{"compound": "trigonal ordered Zr0.5Ti0.5S2", "space_group": "No. 164", "system": "biaxially strained by +3% in the (0001) plane", "method": "DFT (LDA)", "theoretical band gap [eV]": 0.00}
{"compound": "orthorhombic ordered Mg0.5Cd0.5SO4", "space_group": "No. 38", "method": "DFT-PBEsol", "theoretical band gap [eV]": 3.68}
{"compound": "wurtzite AlN", "space_group": "No. 186", "system": "uniaxial strain ∥ [11-20]: -2.25%", "method": "DFT-PBE", "theoretical band gap [eV]": 4.21, "experiment": "unstrained AlN (wurtzite, P63mc): band gap 5.9 eV (300 K)"}
{"compound": "orthorhombic BiO4V", "space_group": "No. 65", "method": "DFT-r2SCAN", "remark": "doubtful: the gap is so narrow that the bands may be crossed or inverted", "theoretical band gap [eV]": 0.13}
{"compound": "monoclinic BaIP", "space_group": "No. 9", "system": "biaxially strained by -1.2% in the (100) plane", "method": "DFT-PBEsol", "theoretical band gap [eV]": 0.19}
{"compound": "Ta2NbSi6", "space_group": "C222", "system": "on the lattice of Ta2NbGe6", "method": "DFT (LDA)", "theoretical band gap [eV]": 0.00}
{"compound": "rhombohedral ordered Zr0.25Ti0.75N", "space_group": "No. 166", "system": "+3% (0001) biaxial strain, out-of-plane dimension fixed", "method": "DFT (LDA)", "theoretical band gap [eV]": 0.00}
{"compound": "orthorhombic MoO6Te", "space_group": "No. 38", "system": "P = 6 GPa", "method": "DFT-PBE", "theoretical band gap [eV]": 0.00}
{"compound": "monoclinic ordered PbSn4Se2.5Te2.5", "space_group": "No. 8", "system": "biaxially strained by -1.6% in the (001) plane", "method": "DFT-HSE06", "theoretical band gap [eV]": 0.17}
{"compound": "InGaAl2P4", "space_group": "P3m1", "method": "GW (G0W0 from PBE)", "theoretical band gap [eV]": 1.93}
{"compound": "monoclinic Hf2PtS8Sn", "space_group": "No. 10", "system": "uniaxial strain ∥ [100]: -0.8%", "method": "PBE+D3(BJ)", "theoretical band gap [eV]": 0.69}
{"compound": "KTaO3", "space_group": "Pm-3m", "system": "-2.4% biaxial strain in the (001) plane", "method": "DFT-HSE06", "theoretical band gap [eV]": 3.15, "experiment": "unstrained KTaO3 (perovskite, Pm-3m): band gap 3.5 eV (approximate)"}
{"compound": "tetragonal Bi3Eu", "space_group": "No. 123", "method": "DFT-r2SCAN", "theoretical band gap [eV]": 0.00}
{"compound": "orthorhombic ordered Ge0.25Si0.75", "space_group": "No. 63", "system": "uniaxial strain ∥ [001]: +3%", "method": "GW (G0W0 from PBEsol)", "theoretical band gap [eV]": 0.66}
{"compound": "GaAlAs2", "space_group": "P3m1", "system": "at 0.5 GPa", "method": "PW91", "theoretical band gap [eV]": 0.59}
{"compound": "tungstenite (S2W)", "space_group": "No. 194", "method": "optB88-vdW", "theoretical band gap [eV]": 1.02, "experiment": "band gap 1.35 eV (layer-type)"}